First-principles data

tetragonal hafnium(IV) oxide, Nb_{Hf} defect, best-case growth conditions for incorporation, μ_Nb = -0.73 eV and μ_Hf = -3.62 eV with the elemental standard states as zero by r2SCAN with HSE06 band edges (remark: not checked against measurements) → formation energy with Fermi level at valence band top (charge +1) -3.63 eV, formation energy with Fermi level at valence band top (charge 0) 0.50 eV, formation energy with Fermi level at valence band top (charge -1) 5.03 eV, formation energy with Fermi level in mid gap -0.45 eV
ferroelectric lithium metatantalate, W_{Li} defect, μ_i = μ_i(pure element) for every species by HSE06 (remark: a hybrid suits this metal reservoir poorly; not checked against measurements) → formation energy with Fermi level at valence band top (charge +4) -10.40 eV, formation energy with Fermi level at valence band top (charge +3) -6.88 eV, formation energy with Fermi level at valence band top (charge +2) -3.07 eV, formation energy with Fermi level at valence band top (charge +1) 1.30 eV, formation energy with Fermi level at valence band top (charge -1) 10.34 eV